- Cd₂SSe [P-1]: PBEsol length of lattice vector a 3.902 Å, lattice parameter b 7.792 Å, c-axis length 8.738 Å
- RuCo₂Ni₂Al₅ [Amm2]: r2SCAN length of lattice vector a 2.948 Å, lattice parameter b 4.029 Å, c-axis length 20.18 Å, density ρ 6.530 g/cc, average nearest-neighbor distance ⟨dNN⟩ 2.466 Å, mean separation ⟨d⟩ between nickel and its 8 closest neighbors 2.505 Å
- BaGe₂P₂ [P4₂mc], Rb_Ba defect (14-fold site), site fraction 1/8: r2SCAN length of lattice vector a 7.651 Å, c-axis length 8.587 Å, average distance from the dopant site to its 14 nearest neighbors 3.647 Å, relative change in volume per atom 0.322 %
- Nb₅MoSn₂ [P-4m2], Nb-site vanadium (site 1 of 2), with 20% vanadium: r2SCAN length of lattice vector a 5.212 Å, c-axis length 5.210 Å, average distance from the dopant site to its 14 nearest neighbors 3.028 Å, relative change in volume per atom -3.008 %
- Sr₂Pd₃AuGa₄ [P-4m2], Al_Ga defect (site 1 of 3), site fraction 1/16: r2SCAN length of lattice vector a 4.476 Å, c-axis length 10.15 Å, average distance from the dopant site to its 4 nearest neighbors 2.557 Å, relative change in volume per atom -0.006 %
- Hf₂NbSb [P4/mmm], Ta_Nb defect, with 25% tantalum: r2SCAN length of lattice vector a 3.631 Å, c-axis length 6.245 Å, average distance from the dopant site to its 10 nearest neighbors 3.017 Å, relative change in volume per atom -0.163 %
- Sc4C3 [I-43d], Na substituting for Sc, 1 in 16: r2SCAN length of lattice vector a 7.205 Å, average distance from the dopant site to its 3 nearest neighbors 2.452 Å, relative change in volume per atom 0.002 %
- Pd₂Cu₂Sn [C2/m], Zn_Pd defect, site fraction 1/12: r2SCAN length of lattice vector a 8.033 Å, lattice parameter b 4.071 Å, c-axis length 5.728 Å, average distance from the dopant site to its 12 nearest neighbors 2.772 Å, relative change in volume per atom 0.009 %
- Ir₃Zn [I4/mmm], Ga_Zn defect, site fraction 1/8: r2SCAN length of lattice vector a 3.846 Å, c-axis length 7.570 Å, average distance from the dopant site to its 12 nearest neighbors 2.708 Å, relative change in volume per atom 0.159 %
- delafossite silver indium oxide, P_In defect, site fraction 1/7: r2SCAN length of lattice vector a 3.204 Å, c-axis length 19.28 Å, average distance from the dopant site to its 6 nearest neighbors 1.760 Å, relative change in volume per atom -3.198 %
- c-zirconium(IV) nitride [I-43d], Li_Zr defect, site fraction 1/12: r2SCAN length of lattice vector a 6.748 Å, average distance from the dopant site to its 8 nearest neighbors 2.409 Å, relative change in volume per atom -1.282 %
- BaYSe₂F [P4/mmm], Sr_Y defect, site fraction 1/8: r2SCAN length of lattice vector a 5.608 Å, c-axis length 4.362 Å, average distance from the dopant site to its 2 nearest neighbors 2.405 Å, relative change in volume per atom 0.860 %
- Fe₂Co [P-6m2]: PBEsol length of lattice vector a 2.426 Å, c-axis length 11.57 Å, density ρ 9.602 g/cc, average nearest-neighbor distance ⟨dNN⟩ 2.373 Å, minimum nearest-neighbour distance 2.362 Å
- Cd3Zn4Te7 [R3m], Ga substituting for Zn (site 4 of 4), 8.33% Ga: r2SCAN length of lattice vector a 4.469 Å, c-axis length 76.88 Å, relative change in volume per atom 0.932 %
- WPt₆Ag [P4/mmm]: r2SCAN length of lattice vector a 3.983 Å, c-axis length 7.785 Å
- SrMg₅ [P6/mmm], Ba_Sr defect, site fraction 1/12: r2SCAN length of lattice vector a 6.215 Å, c-axis length 5.023 Å, average distance from the dopant site to its 18 nearest neighbors 3.884 Å, relative change in volume per atom 0.431 %